Simulation summary

Crystal	Symmetry	Case	Functional	Remark	Result
Ga5AlSb6	Pm	Ga_Sb⁰ center (site 3 of 6), 24-atom host supercell	optB88-vdW	-	calculated energy separation between the highest filled and lowest empty states 0.000 eV
La2Pt5Zn5	Pmmm	Va_Zn⁰ center (next to 4 Pt and 4 Zn), supercell size: 24 atoms, reference: pure elements	HSE	doubtful: it includes the strain energy of another functional's geometry	formation energy E_f 1.5 eV
Ni5Pt3Pd6Al2	C2	-	HSE	doubtful: it includes the strain energy of another functional's geometry	ΔH_mix relative to Pt4Pd3Al (I4/mmm) and Ni4Pd3Al (I4/mmm) -94.75 meV atom⁻¹
LuFeO3 orthoferrite (001) surface	-	10.1 Å thick layer	r²SCAN	-	electron affinity 3.9 eV
Hf3TiSe4Te4	P3m1	Sc substituting for Hf (next to 3 Se and 3 Te), 1 in 9	rev-vdW-DF2	doubtful: it includes the strain energy of another functional's geometry	substitution energy -0.5 eV
rhombohedral graphite (C)	-	Cl_C center, Cl doping level: 1.56%	r2SCAN+rVV10	doubtful: the cell's symmetry or starting geometry may have kept it from a lower structure	cell parameter a 2.464 Å; cell parameter along the c axis 10.18 Å; average bond length at the dopant site (3 nearest neighbors) 1.761 Å; relative variation of the volume per atom 1.950 %
LaZnAsN (11-20) surface	R3m	5.9 Å thick layer	r²SCAN	-	mean nearest-neighbour distance 2.108 Å; film thickness measured between the outermost atomic centers 4.010 Å; separation of the closest pair of atoms 1.858 Å
BaNi3	R-3m	-	r2SCAN+rVV10	-	volume per atom 19 Å³/atom
NbNiSi (001) surface	Pnma	7.0 Å thick layer	r²SCAN	-	E_vac − E_F 4.2 eV
Pt5Cu	Pm	-	TM	-	density of states within about 0.4 eV of the Fermi energy 1.372 states/eV per atom
SrIr2P2	P32	Fe substituting for Ir (site 1 of 2), 1 in 18	mBJ	-	total spin magnetic moment of the cell 1 μB; largest atomic spin magnetic moment 1.496 μB
SrPtAl2Si (100) surface	I4mm	6.3 Å thick layer	SCAN+rVV10	doubtful	density of states within about 0.2 eV of the Fermi energy 0.483 states/eV per atom
Fe5CoNi4 (101) surface	P4/m	8.9 Å thick layer	GGA-PBEsol	-	E_vac − E_F 4.3 eV
Hf3ZrTi2N6	P4/mmm	Zr_Ti⁰ center, 48-atom host supercell	r²SCAN	-	density of states within about 0.4 eV of the Fermi energy 0.373 states/eV per atom
K7TaAs4	Pmn2_1	Va_K⁰ center (9-fold site), 24-atom host supercell	GGA-PBEsol	-	total spin magnetic moment of the cell 1 μB; largest atomic spin magnetic moment 0.151 μB
Ca4AlGa3As4O4	Cm	-	HISS	doubtful: it includes the strain energy of another functional's geometry	ΔH_mix relative to CaAlAsO (P63mc) and CaGaAsO (P63mc) 0.827 meV atom⁻¹
Ga7AlSe7S	P3m1	Ga_Se⁰ center (site 6 of 7), 48-atom host supercell	LDA	-	calculated energy separation between the highest filled and lowest empty states 0.000 eV
Hf3VAl2C2	P3m1	-	r²SCAN	-	density of states within about 0.4 eV of the Fermi energy 0.424 states/eV per atom
La2Ni2GeSi	P4mm	Ga_Si center, site fraction 1/4	vdW-DF-cx	-	density of states within about 0.4 eV of the Fermi energy 0.833 states/eV per atom
W8Mo	I4/mmm	Va_W⁰ center (next to 2 Mo and 6 W), 27-site supercell, μ_W at the W-rich limit	PET-OMAD-S (machine-learned potential)	-	formation energy E_f 3.5 eV
Mg2Sc2Au2AgZn	P-4m2	Va_Sc⁰ center, 32-atom host supercell	HISS	-	density of states within about 0.4 eV of the Fermi energy 0.421 states/eV per atom
V3Rh5	Amm2	Va_V⁰ center (site 1 of 3), 32-atom host supercell	GGA-PBEsol	-	density of states within about 0.4 eV of the Fermi energy 1.031 states/eV per atom; spin polarization ratio near the Fermi energy 0.06 %; total spin magnetic moment of the cell 1.045 μB; largest atomic spin magnetic moment 0.283 μB
rhombohedral La2CoMnO6 (11-20) surface	-	10.9 Å thick layer	PBEsol+DMFT	-	largest lasting magnetic moment of any d shell in the paramagnetic regime 2.968 μB; highest instantaneous on-site magnetic moment of the d electrons 3.163 μB
Cd2ZnWO6 (010) surface	P2_1/c	8.2 Å thick layer	GGA-PBEsol	-	calculated minimum vertical band gap 2.109 eV
SrCaIn2Al2Te5Se3	P1	-	r²SCAN	doubtful	hole effective mass (harmonic mean over directions) 0.677 m0
FrTl2Cl3	I4/mmm	Va_Fr⁰ center, 30-atom host supercell	r²SCAN	-	avg. 1NN radial relaxation around the defect (+ outward, − inward) -0.079 Å; largest atomic shift in the host crystal 0.218 Å
BaRhPt2Ga4	R-3m	-	HSE	-	density of states within about 0.2 eV of the Fermi energy 0.407 states/eV per atom
Ta2VW3 (110) surface	P4/mmm	8.9 Å thick layer	PET-OMat-S (machine-learned potential)	-	surface energy γ 2.7 J m-2
TiAgAl2	I-4m2	Al_Ag⁰ center, 36-atom host supercell	LDA	-	density of states within about 0.4 eV of the Fermi energy 0.792 states/eV per atom
W3MoS7Se	Pm	sheet, 2 layers	r2SCAN+D3(BJ)	-	mean nearest-neighbour distance 2.413 Å; vertical height h between the lowest and highest atoms 9.588 Å; average interlayer spacing 6.276 Å
Pd7InSb2	I4/mmm	-	r²SCAN	-	heat of formation -0.5 eV atom⁻¹
Ta4Cr3	P6/mmm	Va_Ta⁰ center (15-fold site), 28-atom host supercell	r²SCAN	-	density of states within about 0.4 eV of the Fermi energy 0.889 states/eV per atom